the (001) monoclinic CsZnI3 surface (C2/m) (12.3 Å thick film) was studied in DFT-PBEsol, where its surface energy equals 0.04 J/m².
the (010) orthorhombic TiTa surface (Cmmm) (8.0 Å thick film) was studied in DFT (r2SCAN), where its work function φ equals 3.21 eV.
BaLiCuAs2 (P4/nmm) was studied in r2SCAN+SOC, where its DOS within ~0.4 eV of E_F equals 0.379 states/eV per atom.
Mg_Ti in tetragonal Ti2Mo2Ru (I4/mmm) (site fraction 1/10) was studied in hybrid DFT (HSE06), where its substitution energy E_sub equals 2.13 eV.
monoclinic Li2TeS3 (P2_1/c) was studied in MACE-MPA-0 (machine-learned potential), where its cell volume per atom equals 21.2 Å3/atom.
V_Ti (q = 0) (13-fold site) in hexagonal Ti6CoGa2 (P-62m) (supercell size: 27 atoms) was studied in hybrid DFT (HSE06), where its DOS within ~0.4 eV of E_F equals 0.651 states/eV per atom.
Zr4Cu3AuAlGa3 (R3m) was studied in DFT (r2SCAN), where its bulk modulus K equals 122 GPa.
Within PET-MAD-S 1.6 (machine-learned potential), orthorhombic Sc6Cu5Zn (Cmmm) (remark: without LO-TO splitting) is found to have a top zone-centre optical mode of 237 cm^-1.
Within DFT-PBEsol, the (110) tetragonal YScPd2 surface (P4/mmm) (9.5 Å thick film) is found to have a surface energy of 1.17 J/m².
Cs_Ba in monoclinic Ba2BiTaO6 (site fraction 1/6) was studied in DFT-PBEsol, where its substitution energy E_sub equals 3.47 eV.
Within DFT-PBEsol, a film with its surfaces parallel to the (11-20) planes of Gd2O3 (approximately 7 Å thick, with Ga on the outermost Gd sites) is found to have an ionisation energy of 6.43 eV.
Within PET-MAD-S 1.6 (machine-learned potential), Cd substituting for Al (6-fold site) in Y3Ag2Al7 (C2/m) (1 in 21) is found to have a substitution energy E_sub of 0.42 eV.
Nb_V in hexagonal CaVB4 (P6/mmm) (site fraction 1/4) was studied in DFT-PBEsol, where its substitution energy E_sub equals -0.27 eV.
monoclinic Y6Si2PTe3 (C2/m) was studied in r2SCAN+SOC, where its DOS within ~0.4 eV of E_F equals 0.232 states/eV per atom.
Sr2Cu3Al6 (P31m) was studied in BEEF-vdW, where its DOS within ~0.4 eV of E_F equals 0.445 states/eV per atom.
Within WC, monoclinic LiAgCu16 (C2/m) is found to have a calculated band gap E_g of 0.00 eV.
Within DFT-PBEsol, the (010) monoclinic FeNiB2 surface (P2_1/m) (6.0 Å thick film) is found to have a work function φ of 5.16 eV.
The (11-20) surface of In3AlSb4 (P3m1) (9.1 Å film) was studied in DFT (r2SCAN), where its ionisation energy equals 5.07 eV.
orthorhombic PrSn2 (Cmmm) was studied in hybrid DFT (HSE06), where its magnetic moment equals 0.70 μB per atom.
Within PBEsol+DMFT, the (100) orthorhombic LaCo2AsN surface (Cmcm) (3.7 Å thick film) is found to have a long-time d-shell moment in the paramagnet (maximum over sites) of 0.651 Bohr magnetons, an instantaneous d-shell moment (maximum over sites) of 1.587 Bohr magnetons and a quasiparticle mass enhancement of 2.066.
Within hybrid DFT (HSE06), Ag_Ta (site 1 of 2) in hexagonal SrTa4O11 (P6_322) (site fraction 1/8) is found to have a calculated maximum gap around the Fermi energy of 2.738 eV and a calculated E_LUMO − E_HOMO of 2.058 eV.
Within DFT-PBEsol, the (110) tetragonal Zr2FeIn surface (P4/mmm) (8.9 Å thick film) is found to have a calculated band gap E_g of 0.00 eV.
the (100) monoclinic SrTcO3 surface (C2/m) (12.2 Å thick film) was studied in DFT-PBEsol, where its surface energy equals 0.47 J/m².
the (010) monoclinic Cs2GeSeTe surface (P2_1/m) (6.6 Å thick film) was studied in DFT (r2SCAN) (remark: doubtful: it includes the strain energy of another functional's geometry), where its surface energy equals 0.15 J/m².
Au_Pd (q = 0) (site 2 of 5) in tetragonal NbPd14Au (P4/mmm) (supercell size: 32 atoms) was studied in HSE12, where its DOS within ~0.4 eV of E_F equals 0.538 states/eV per atom.
Within DFT (r2SCAN), P_O in cubic Ba2RuInO6 (Fm-3m) (site fraction 1/18) (remark: not the ground state) is found to have an average bond length at the dopant site (2 nearest neighbors) of 2.258 Å and an atomic volume change ΔΩ/Ω_0 of 4.545 %.
Within PBEsol+SOC, orthorhombic BaAg2SiSe2Te2 (Fmm2) is found to have a calculated direct band gap of 0.679 eV.
the (001) orthorhombic LaZn2In surface (Pmma) (23.0 Å thick film) was studied in DFT-PBEsol, where its DOS within ~0.2 eV of E_F equals 0.438 states/eV per atom.
Zn_Pd in cubic VPd12 (Im-3) (site fraction 1/24) was studied in hybrid DFT (HSE06), where its substitution energy E_sub equals -1.64 eV.
Within DFT-PBEsol, hexagonal NbAuAl (P6_3/mmc) is found to have a bulk modulus K of 173 GPa.
orthorhombic Ca10InHg5 (Cmme) (long dopant–dopant distance) was studied in r2SCAN+SOC (remark: doubtful: it includes the strain energy of another functional's geometry), where its pair interaction energy (negative = attractive) equals -0.014 eV.
Cd2BiSbO6 (R3) was studied in SevenNet-l3i5 (machine-learned potential), where its elastic constant C44 equals 30.05 GPa, its Γ-point frequency of the computational cell's topmost phonon branch equals 624.6 cm^-1, its energy of mixing ΔE_mix (reference states: CdBiO3 and CdSbO3, both in space group R3) equals -125.4 meV atom⁻¹, its Hill-averaged Poisson ratio equals 0.345, its polycrystalline longitudinal sound velocity equals 4.474 km s⁻¹ and its polycrystalline transverse sound velocity equals 2.179 km s⁻¹.